DFT results

Calculations on a Ni(Si)^{0} center (10-fold site) in NiPdSi4 (R-3m, rhombohedral) (24 atoms/cell) with PBEsol yield a mean radial displacement of the defect's first coordination shell (positive outward) of -0.042 Å and a maximum host-atom displacement Δr_max of 0.165 Å.
Calculations on a Ti(Hf)^{0} center in CHfN2Ti2 (Imm2, orthorhombic) (30 atoms/cell) with r²SCAN yield a mean radial displacement of the defect's first coordination shell (positive outward) of -0.033 Å and a maximum host-atom displacement Δr_max of 0.046 Å.
With rVV10, we obtain for a Vac(Te)^{0} center (site 1 of 2) in Ge4SSeTe2 (Pm, monoclinic) (32 atoms/cell) a mean radial displacement of the defect's first coordination shell (positive outward) of -0.563 Å and a maximum host-atom displacement Δr_max of 0.618 Å.
With PBEsol, we obtain for a Vac(Ge)^{0} center (site 2 of 3) in Ge3N8Si2Sn (Pm, monoclinic) (28 atoms/cell) a mean radial displacement of the defect's first coordination shell (positive outward) of 0.160 Å and a maximum host-atom displacement Δr_max of 0.415 Å.
With PBEsol, we obtain for a Sn(Cd)^{0} center in CdO3Sn (C2/m, monoclinic) (30 atoms/cell) a mean radial displacement of the defect's first coordination shell (positive outward) of -0.049 Å and a maximum host-atom displacement Δr_max of 0.115 Å.
Calculations on a P(B)^{0} center in zinc blende BP (32 atoms/cell) with PBEsol yield a mean radial displacement of the defect's first coordination shell (positive outward) of 0.224 Å and a maximum host-atom displacement Δr_max of 0.224 Å.
With LDA, we obtain for a Vac(C)^{0} center (site 1 of 5) in 15R-CSi (R3m, rhombohedral) (40 atoms/cell) a mean radial displacement of the defect's first coordination shell (positive outward) of 0.009 Å and a maximum host-atom displacement Δr_max of 0.097 Å.
With PBEsol, we obtain for an As(In)^{0} center (site 1 of 5) in AlAs6In5 (Cm, monoclinic) (36 atoms/cell) a mean radial displacement of the defect's first coordination shell (positive outward) of -0.026 Å and a maximum host-atom displacement Δr_max of 0.034 Å.